First-principles data

At the r2SCAN meta-GGA level, LiB (P6/mmm) shows a formation energy of -0.19 eV/atom.
According to r2SCAN meta-GGA, Ra₂MgTeO₆ (R3̄m) has a density of 7.91 g/cm³, an energy above competing phases of -68 meV/atom and a cohesive energy of 4.83 eV/atom.
At the r2SCAN fit to orders level, MnCr₂Se₄ (Fd3̄m) (transition: Curie) shows a mean-field Curie temperature by the fit to orders of 302 K, a Curie-Weiss temperature by the fit to orders of 221 K and a magnon bandwidth by the fit to orders of 84 meV.
At the r2SCAN+rVV10 level, KH₄Cl₅ (I4₁md) shows a magnetic moment of 0.00 μB/atom.
According to r2SCAN+U, MgMn2Fe3O8 (Cm) has a magnetic moment of 0.43 μB/atom.
According to HSE06 hybrid DFT, AgTaO3 (Pnma) has a theoretical band gap of 3.43 eV.
At the r2SCAN meta-GGA level, SrCaAg (Cmcm) shows a density of 3.64 g/cm³, an energy above competing phases of 27 meV/atom, a cohesive energy of 2.44 eV/atom and a states at Fermi level of 0.80 per eV per atom.
At the DFT (PBE) level, Li₂FeH₅ (Cmcm) shows a magnetic moment of 0.12 μB/atom.
At the DD-r2SCANH with spin-orbit coupling level, TiNb₃O₆ (R3̄) shows a theoretical band gap of 1.33 eV.
At the r2SCAN meta-GGA level, HfZr₂O₆ (P4₂/nmc) shows a volume of 11.2 Å³/atom.
At the HSEsol level, PbBr₂ (Pbcn) shows a magnetic moment of 0.00 μB/atom.
At the r2SCAN+U level, Na₂MnPdF₆ (P2₁/c) shows a largest atomic moment of 4.14 μB, a magnetisation of 0.27 T and a lead of parallel spins over the best other order of 32 meV per magnetic atom.